Simulation summary

1. bare m-HfO₂(001) surface, C atom (bonded to 3 H and In, and to Hf of the surface) of intact adsorbed InMe3, adsorbate coverage of 0.95 per nm²: HSE06 ΔSCF on r2SCAN+rVV10 geometries (remark: its lab check passed, but had no case like this; the surface is metastable, as it has a lower form) C 1s core-level binding energy (CLBE, from the surface's pre-adsorption vacuum level, aligned to one measured peak) 289.01 eV
2. hydroxylated α-Al2O3(0001), with 15.3 bridging OH per nm², C atom (bonded to 2 H, O and C; C-O 1.41 Å, C-C 1.52 Å; one of 3 alike) of intact adsorbed Ti(OEt)4, coverage 0.73 per nm²: r2SCAN ΔSCF on r2SCAN+rVV10 geometries (remark: its lab check passed, but had no case like this) C 1s core-level binding energy (CLBE, from the surface's pre-adsorption vacuum level, aligned to one measured peak) 291.08 eV
3. OH-terminated α-cristobalite SiO₂(101) bearing 4.9 single Si–OH groups per square nanometer, C atom (in C9H17N2O3Zr; bonded to 3 H and N; one of 4 alike) of the adsorbed product of the step O-Zr(C5H5)(NMe2)2* + O3 → O-Zr(NMe2)2(C5H5O3)* (earlier: ZrCp(NMe2)3 binds at O-H and loses NMe2 as HNMe2), adsorbate coverage of 0.61 per nm²: PBEsol ΔSCF on r2SCAN+rVV10 geometries (remark: its lab check passed, but had no case like this; the product may have lower forms) C 1s core-level binding energy (CLBE, from the surface's pre-adsorption vacuum level, aligned to one measured peak) 290.81 eV
4. β-Si₃N₄(0001) with 6.0 F and 6.0 NH per nm², C atom (bonded to 3 H and Al; one of 2 alike) of intact adsorbed AlMe2(OiPr), adsorbate coverage of 0.67 per nm²: PBEsol ΔSCF on r2SCAN+rVV10 geometries (remark: its lab check passed, but had no case like this; at best metastable, as a reacted form is lower) C 1s core-level binding energy (CLBE, from the surface's pre-adsorption vacuum level, aligned to one measured peak) 288.45 eV
5. clean (100)-oriented TiN surface, C atom (in C4H10N; bonded to 2 H, N and C; one of 2 alike) of the adsorbed product of the step Ta(NtBu)(NEt2)3 → Ta(NtBu)(NEt2)2* + NEt2*, adsorbate coverage of 0.86 per nm²: RPBE ΔSCF on r2SCAN+rVV10 geometries (remark: its lab check passed, but had no case like this; the product may have lower forms; the hole is probably overscreened in this small cell) C 1s core-level binding energy (CLBE, Fermi-level reference, aligned to one measured peak) 286.28 eV
6. dimerized Si(100) (2×1) fully covered by OH/H pairs, one per dimer, with the OH groups in line along one side of the row, C atom (in C16H41HfN4; bonded to 2 H, N and C; one of 8 alike) of reacted Hf(NEt2)4 (turned into C16H41HfN4 (with H from the slab, on O)), adsorbate coverage of 0.42 per nm²: r2SCAN ΔSCF on r2SCAN+rVV10 geometries (remark: its lab check passed, but had no case like this; the surface is metastable, as it has a lower form; other products may be lower) C 1s core-level binding energy (CLBE, from the surface's pre-adsorption vacuum level, aligned to one measured peak) 289.97 eV
7. bare Ge(100) in the p(2×2) buckled-dimer reconstruction, C atom (bonded to H and 2 C, and to Ge of the surface; one of 2 alike) of intact adsorbed benzene, adsorbate coverage of 0.78 per nm²: HSE06 ΔSCF on r2SCAN+rVV10 geometries C 1s core-level binding energy (CLBE, from the surface's pre-adsorption vacuum level, aligned to one measured peak) 289.01 eV
8. Ru(0001), with a quarter layer of O in hcp hollows (2×2), C atom (bonded to H and 2 C, and to O of the surface) of intact adsorbed CpH, coverage 0.99 per nm²: RPBE ΔSCF on r2SCAN+rVV10 geometries (remark: its lab check passed, but had no case like this; a bond of the surface opens) C 1s core-level binding energy (CLBE, Fermi-level reference, aligned to one measured peak) 285.65 eV